Task: estimate the rev-vdW-DF2 result for a CO overlayer on the Al/Cu-terminated θ-CuAl<sub>2</sub>(101) surface (1.41 nm² cell) (remark: at best metastable in rev-vdW-DF2; a forced packing, past saturation).
Answer: work function at an adsorbate density of 15.6 nm⁻² 4.88 eV and mean net charge per adsorbate from Bader analysis, coverage 15.6 per nm² -0.99 e

Q: What does RPBE on rescaled r2SCAN geometries give for a free-standing 0.29 nm thick (110) film of Ta2Si (I4/mcm) (3 atomic layers, both faces Ta-terminated and cut 0.75 Å above the next Si layer) (remark: this method missed its lab check on elements' work functions; the relaxation wasn't fully converged)?
A: The Φ is 3.88 eV.